Simulation summary

We ran transition-state theory with Eckart tunneling on PBE0-D3(BJ)//ωB97X-D3(BJ) on the gas-phase protolysis Rh(EtCp)(chd) + HCOOH → Rh(HCOO)(chd) + EtCpH (EtCpH: 1-ethylcyclopentadiene, chd: 1,3-cyclohexadiene) (remark: the same calculation in ωB97M-V missed its lab check on rates) and found that its base-10 logarithm of the limiting high-pressure rate constant k_∞ in cm³ molecule⁻¹ s⁻¹ at 100 °C is -30.1, its base-10 logarithm of the limiting high-pressure rate constant k_∞ in cm³ molecule⁻¹ s⁻¹ at 200 °C is -26.9, its base-10 logarithm of the limiting high-pressure rate constant k_∞ in cm³ molecule⁻¹ s⁻¹ at 300 °C is -24.8 and its base-10 logarithm of the limiting high-pressure rate constant k_∞ in cm³ molecule⁻¹ s⁻¹ at 400 °C is -23.3.
We ran r2SCAN with half a core hole on an O atom (of a hydroxyl; neighbours In at 2.12 Å (which has 5 O), In at 2.14 Å (5 O); H at 0.981 Å; 0.98 Å from the defect) at interstitial H (charge +1; as a hydroxyl; nearest metals In at 2.6 Å, In at 2.7 Å, In at 2.7 Å, Zn at 2.9 Å and Ga at 3.0 Å) in amorphous InGaZnO_x (In/Ga/Zn molar ratio 3/1/2) (1 eV broadening, energy scale calibrated to ZnO's measured peak) (remark: not checked against measurements; a learned potential made the glass; the structure isn't a minimum in HSE06) and found that its absolute height of the 1st of 3 peaks in the oxygen K-edge absorption spectrum is 0.74 Mb, its X-ray absorption cross-section σ at the 2nd of 3 O K-edge peaks is 1.32 Mb and its O K-edge XAS peak height (absolute cross section, 3rd of 3 peaks) is 0.49 Mb.
When a surface Ga atom (bonded to 3 N, and to F of the adsorbate; 0.1 Å below the adsorbate-free surface's top heavy atom; Ga-N 1.83 to 1.93 Å, Ga-adsorbate F 1.98 Å) beside intact adsorbed WF6 on clean GaN(10-10) (coverage 1.01 per nm²) is calculated with PBEsol ΔSCF on r2SCAN+rVV10 geometries (remark: its lab check passed, but had no case like this; partly dissociated, with a bond stretched by over 18%; its calibration, in a metal, may not carry over), the BE(Ga 2p3/2) relative to E_vac of the surface prior to adsorption (single-line experimental calibration) is 1121.96 eV.
When the reaction Al(CH3)3Cl* + NiCl* → Al(CH3)2Cl* + Ni(CH3)Cl* on Al-terminated Ni2Al3(10-11) is calculated with optB88-vdW//rev-vdW-DF2 (remark: the same calculation in rev-vdW-DF2 missed its lab check; the barrier may be far too high, as the path may not begin at the reactant's lowest pose; only an estimate, as no saddle converged), the activation barrier with respect to the separately adsorbed reactants is 1.54 eV.
When •Ge(Ge)_3 with added OH near the interface between SiO2 and Ge(001) (1.0 Å into the Ge from interface 2) is calculated with HISS (remark: one site in one model; the site was built around H, so may be tight; a lower structure may be missing; its depth differs with its charge; not checked against measurements), the BE relative to a free OH radical (positive = bound), charge state 0 initial and final is 3.63 eV, the energy released on binding a free OH radical, E_F at the VBM of Ge is 3.63 eV, the energy to remove the bound OH as a free radical, with E_F at mid-gap of Ge is 3.36 eV and the E_b (>0 bound, free OH radical reference) with E_F at the CBM of Ge is 2.90 eV.
We ran DD-PBE0 on HSE06 geometries on a defect pair of a Mg-for-B substitution and a Mg-for-B substitution in h-BN (at the measured lattice, charge -1, spin 1/2, about C1 symmetry, nucleus: Mg with 4 N at 1.89 to 2.37 Å, part of the defect, 2.0 Å from the atom with the most spin) (remark: this charge is never the stable one) and found that its C_Q(²⁵Mg) is -15.3 MHz and its site spin magnetisation (Voronoi-cell integration) is -0.002 electrons.
When Cr substituting for Ge at the Lomer dislocation in Ge (Fd-3m) (Burgers vector 1/2⟨110⟩, line along ⟨110⟩, glide plane (001), core structure: 5/7 ring, one defect per 16.1 Å of line) is calculated with DFT-r2SCAN (remark: the crystal between the cell's cores is strongly sheared), the Cr nearest-neighbour distance at the dislocation core (q = -2) is 2.54 angstrom, the q_Löwdin(Cr) at the dislocation core, defect charge q = -2 is 0.81 e, the Hirshfeld-projected atomic moment of chromium at the dislocation core for defect charge -2 is 3.84 Bohr magnetons, the lowest-energy site to core center distance (q = -2) is 2.7 angstrom and the ΔV/V (Voronoi) of its most favorable site in the clean core (q = -2) is 22.3 %.
When a defect pair of a B-for-Al substitution and a Ga-for-Al substitution in 2H-AlN (charge +1, spin 1/2, about C1 symmetry, nucleus: N with 3 Al at 1.88 to 1.90 Å, with the most spin) is calculated with PBEsol on HSE06 geometries, the isotropic hyperfine parameter A_iso of ¹⁴N is 17.8 MHz, the nitrogen-14 anisotropic hyperfine parameter (A∥ − a)/2 is 31.2 MHz, the quadrupolar coupling constant C_Q for nitrogen-14 is 5.02 MHz and the site spin magnetisation (Voronoi-cell integration) is 0.689 electrons.
When AlBr adsorbed on Al-terminated D023-ZrAl3(110) is calculated with rev-vdW-DF2 (remark: some starts fell apart, so it may be short-lived), the minimum Al(ads)-Al(surf) bond distance is 2.55 angstrom and the length of the Al–Br bond in the adsorbed state is 2.31 angstrom.
We ran LAK on r2SCAN geometries on an O atom (bonded to 4 In; 2.60 Å from the defect) at an O vacancy (charge 0; the missing O was bonded to 4 In; nearest metals In at 1.8 Å, In at 2.0 Å, In at 2.4 Å, In at 2.6 Å and In at 3.3 Å) in a-InGaO (In:Ga = 3:1) (remark: such values missed their lab check; a learned potential made the glass; it may ionize in a larger cell) and found that its ¹⁷O QCC (C_Q) is -2.06 MHz.
When an Al atom (in C2H6Al; bonded to 2 C, and to 2 Cl of the surface) of reacted AlMe3 (split into C2H6AlCl (with Cl from the slab, on Cl) and CH3 (on Si)) on Si0.5Ge0.5(100)-(2×1), with one Cl on each dimer atom (coverage 0.82 per nm²) is calculated with r2SCAN+rVV10 (remark: one random arrangement of the alloy; other products may be lower), the smallest bond length d(Al–C) is 1.94 angstrom, the Al-C bond length (max) is 1.95 angstrom, the shortest adsorbate–surface Al–Cl distance is 2.20 angstrom, the d_max(Al–Cl_surf) is 2.41 angstrom and the perpendicular height above the outermost heavy atom of the adsorbate-free substrate is 1.3 angstrom.
We ran r2SCAN ΔSCF on r2SCAN+rVV10 geometries on a surface Ta atom (bonded to H and 5 N; 0.7 Å below the adsorbate-free surface's top heavy atom; one of 2 alike) beside intact adsorbed B2H6 on clean, distorted cubic TaN(100) surface (coverage 0.65 per nm²) (remark: its lab check passed, but had no case like this; the thin slab distorts; the surface is metastable, as it has a lower form; the slab is probably too thin, so it may be 0.4 eV off; at best metastable, as a reacted form is lower) and found that its XPS chemical shift of Ta 4f7/2 from the substrate component is -0.17 eV, its Ta 4f7/2 CLS in the initial-state approximation, relative to the substrate peak is -0.27 eV and its Ta 4f7/2 final-state shift vs. the substrate line is 0.10 eV.
When the reaction O-H* + SiMe4 → O-SiMe3* + CH4 (first ligand exchange) on α-cristobalite SiO2(101) with a single-silanol density of 4.9 nm⁻² (1.63 nm² cell) is calculated with transition-state theory on HSE06-D3(BJ)//r2SCAN+rVV10 with a CCSD(T) cluster correction (remark: r2SCAN+rVV10 missed its lab check on barriers), the log10 of the number of barrier crossings per second per free site from the gas at 1 Torr and 100 °C is -20.4, the log10 of the number of barrier crossings per second per free site from the gas at 1 Torr and 200 °C is -15.9, the log10 of the number of barrier crossings per second per free site from the gas at 1 Torr and 300 °C is -12.9, the log10 of the number of barrier crossings per second per free site from the gas at 1 Torr and 400 °C is -10.8, the log10 k for the surface reaction of the adsorbed reactant (k in s⁻¹, 100 °C) is -15.6 and the log10 k for the surface reaction of the adsorbed reactant (k in s⁻¹, 200 °C) is -9.9.
We ran ωB97X-D3(BJ) on the gas-phase protolysis SiBr4 + (CH3)2NNH2 → SiBr3NHN(CH3)2 + HBr and found that its entropy of the singlet transition state relative to the separated reactants at 298 K and 1 bar is -176.5 J/(mol K) and its vibrational zero-point component of Δ‡H on the singlet PES referenced to the separated reactants is 3.9 kJ/mol.
We ran HSE06 ΔSCF on r2SCAN geometries on a Zn atom (neighbours O at 1.97, 1.98, 2.07, 2.23 and 2.29 Å; nearest metal Zn at 2.88 Å; 2.5 Å from the defect) at interstitial H (charge +1; as a hydroxyl; nearest metals Zn at 2.3 Å, Zn at 2.4 Å, Zn at 2.5 Å, Ga at 2.8 Å and Zn at 2.8 Å) in amorphous In-Ga-Zn oxide (In:Ga:Zn = 1:3:6) (remark: not checked against measurements; a learned potential made the glass; without the cell's charged background, about 0.2 eV higher per unit of positive charge) and found that its Zn 2p BE shift vs. mean Zn BE of the defect-free film is 0.44 eV.
When a Na-for-Nb substitution in NbAl3 (I4/mmm) (rich limits set by the pure elements or spontaneous vacancies, ignoring other compounds) is calculated with DFT-r2SCAN (remark: not checked against measurements), the defect formation energy of dissolved Na, Nb-rich chemical potentials, bulk Na reference is 3.38 eV and the defect formation energy of dissolved Na, Al-rich chemical potentials, bulk Na reference is 1.45 eV.